DFT results

r2SCAN shifted to the HSE06 gap + spin-orbit coupling run on BiAl2Te4 [P4/nnc] finished: computed onset above band gap = 0.18 eV, onset of direct absorption at 10 per μm = 1.72 eV, direct absorption at 589 nm = 17 per μm, efficiency of an ideal solar cell 0.5 μm thick by direct absorption = 26.4 %